Ti2RuNi2Si5 (P4/mmm)
functional: PET-OMat-S (machine-learned potential)
volume: 13 Å³/atom

Al2InSc3N6 (Amm2)
functional: DFT-PBEsol
formation energy: -1.4 eV/atom

Fe2WCSn (P4/mmm), -2% biaxial strain in the (001) plane
functional: DFT-PBEsol
lattice constant a: 3.850 Å
lattice constant c: 4.133 Å
density: 11.56 g/cm³
mean distance to the nearest neighbour: 2.113 Å
shortest distance from C to its first shell of neighbours: 1.925 Å
longest distance from C to its first shell of neighbours: 2.067 Å

Mo5Ta3 (Imm2)
functional: PET-OMat-S (machine-learned potential)
remark: without LO-TO splitting
highest zone-center phonon: 239 cm-1

Al5Pt2Ir3 (P4/mmm), -2% biaxial strain in the (001) plane
functional: DFT-r2SCAN
volume: 14 Å³/atom

ordered Mg0.25Zn0.75Se (P-4m2), on the lattice of CdZn3Se4
functional: DFT (LDA)
calculated band gap: 1.3 eV

MnSc4CuSe8 (R3m)
functional: DFT-HSE06
formation energy: -1.5 eV/atom

RhCoAs2 (P-3m1)
functional: DFT-r2SCAN
density of states within about 0.2 eV of the Fermi level: 0.599 states/eV per atom
mean Fermi velocity: 5.312 10⁵ m/s
shear modulus (Hill average): 74.01 GPa
Young's modulus (Hill average): 194.7 GPa
energy relative to the P21/m structure: 37.47 meV/atom
Poisson's ratio (Hill average): 0.315